We ran DD-r2SCANH on CsRbMg2Bi2 (space group No. 99) and found that its calculated max. energy gap near E_F is 1.372 eV and its calculated gap between the highest occupied and lowest unoccupied levels is 1.372 eV. When a neutral Al vacancy defect (Vac_Al) in Al2Se5 (space group No. 12) (supercell of 42 atoms) is calculated with rVV10 (remark: doubtful: the moment doesn't fit the electron count, so bands are partly filled on this k-mesh), the calculated max. energy gap near E_F is 0.958 eV and the calculated gap between the highest occupied and lowest unoccupied levels is 0.000 eV. We ran DD-r2SCANH on a neutral O vacancy defect (Vac_O) (site 2 of 8) in ordered Mg0.125Zn0.875O (space group No. 160) (supercell of 48 atoms) and found that its calculated max. energy gap near E_F is 2.760 eV and its calculated gap between the highest occupied and lowest unoccupied levels is 2.760 eV. We ran DFT-HSE06 on Cs2TaOCl5 (space group No. 107) and found that its calculated max. energy gap near E_F is 4.098 eV and its calculated gap between the highest occupied and lowest unoccupied levels is 4.098 eV.